Simulation summary

hybrid DFT (HSE06) run on Ta3Mo (P4/nmm), neutral Ta vacancy (VTa) (next to 4 Mo and 10 Ta), 32-atom cell, Ta-rich (remark: doubtful: it includes the strain energy of another functional's geometry) finished: formation energy = 4.53 eV
MACE-MPA-0 (machine-learned potential) run on Mg5Ta3N8 (R-3m), neutral Ta vacancy (VTa), 32-atom cell, from the pure elements finished: formation energy = 8.47 eV
PET-OMat-S (machine-learned potential) run on GaAl2Sb3 (P2), neutral antisite Ga on the Sb sublattice (GaSb) (next to 3 Al and 1 Ga), 24-atom cell, from the pure elements finished: formation energy = 1.55 eV
r²SCAN+rVV10 run on TlGeVCl6 (P312), neutral H interstitial (H(i)), 27-atom cell, from the pure elements (remark: doubtful: it includes the strain energy of another functional's geometry) finished: formation energy = 0.55 eV
DFT (r2SCAN) run on Ca2Au3Sn2 (C2/m), neutral antisite Sn on the Au sublattice (SnAu) (11-fold site), 42-atom cell, from the pure elements (remark: doubtful) finished: formation energy = 1.09 eV
DFT (r2SCAN) run on Ge4Bi3InTe10 (Pm), neutral Te vacancy (VTe) (site 5 of 10), 36-atom cell, from the pure elements (remark: doubtful: it includes the strain energy of another functional's geometry) finished: formation energy = 1.28 eV
hybrid DFT (HSE06) run on Hf6GaBi2 (P-62m), neutral O interstitial (O(i)), 27-atom cell, from the pure elements (remark: doubtful: it includes the strain energy of another functional's geometry) finished: formation energy = -3.76 eV
DFT (PBEsol) run on In4GaP5 (I-4), neutral In vacancy, 30-atom cell, from the pure elements (remark: doubtful) finished: formation energy = 4.28 eV
DFT (r2SCAN) run on Cu11Ga3 (Pm), neutral Ga vacancy (VGa) (site 2 of 2), 28-atom cell, Ga-rich finished: formation energy = 1.74 eV
optB88-vdW run on Ti3WRu4 (R-3m), neutral Ru vacancy (VRu) (next to 7 Ti and 1 W), 32-atom cell, from the pure elements (remark: doubtful: it includes the strain energy of another functional's geometry) finished: formation energy = 1.53 eV
DFT (r2SCAN) run on Ti5In3 (P6_3/mcm), neutral Ti vacancy (VTi) (8-fold site), 32-atom cell, In-rich finished: formation energy = 1.49 eV
DFT (LDA) run on rubidium hexatitanate (C2/m), neutral Ti vacancy (VTi) (site 1 of 3), 42-atom cell, from the pure elements (remark: doubtful: it includes the strain energy of another functional's geometry) finished: formation energy = 13.67 eV